[DFT-r2SCAN] Pd₃Te₂ (space group Ibam), (010)-oriented surface, 10.9 Å film: density of states within about 0.2 eV of the Fermi energy = 0.606 states/eV per atom
[DFT-r2SCAN] BaCuSn (space group C2/m), (110) surface, 8.3 Å film (remark: doubtful: this method may have relaxed the cell to another structure than the given one): density of states within about 0.2 eV of the Fermi energy = 0.186 states/eV per atom
[DFT-r2SCAN] BaAgSi (space group P63/mmc), (11-20) surface, 10.9 Å film: density of states within about 0.2 eV of the Fermi energy = 0.826 states/eV per atom
[rev-vdW-DF2] AlB2-type TaB₂ (space group P6/mmm): density of states within about 0.2 eV of the Fermi energy = 0.334 states/eV per atom, mean Fermi velocity ⟨vF⟩ = 8.779 10⁵ m/s
[DFT-r2SCAN] ZrRhAg₂ (space group I4/mmm), (100)-oriented surface, 3.8 Å film: density of states within about 0.2 eV of the Fermi energy = 0.815 states/eV per atom
[DFT-HSE06] LaRh₂Si₂ (space group I4/mmm), (100)-oriented surface, 8.2 Å film: density of states within about 0.2 eV of the Fermi energy = 0.236 states/eV per atom
[rev-vdW-DF2] Au₅Ag₂ (space group C2/c), (001)-oriented surface, 11.2 Å film: density of states within about 0.2 eV of the Fermi energy = 0.290 states/eV per atom
[DFT-HSE06] BaIrGa2 (space group P63/mmc): density of states within about 0.2 eV of the Fermi energy = 0.580 states/eV per atom
[DFT-PBEsol] V₆Mo, (100) slab, about 9 Å thick ({332} on the underlying cubic axes), with Ti for the outermost V: density of states within about 0.2 eV of the Fermi energy = 1.607 states/eV per atom
[DFT-r2SCAN] TiNiAl₂, (001) slab, about 12 Å thick (on the ordered crystal's own axes), with Ge for the outermost Al: density of states within about 0.2 eV of the Fermi energy = 0.698 states/eV per atom
[PBEsol+SOC] NbFeNi₂ (space group I4/mmm), (100)-oriented surface, 5.4 Å film: density of states within about 0.2 eV of the Fermi energy = 1.109 states/eV per atom, largest single-site spin moment (m_max) = 2.790 μ_B, magnitude of the largest atomic orbital magnetic moment = 0.086 μ_B
[r²SCAN+SOC] CaRhN (space group P4/mmm), (110)-oriented surface, 12.6 Å film: density of states within about 0.2 eV of the Fermi energy = 0.373 states/eV per atom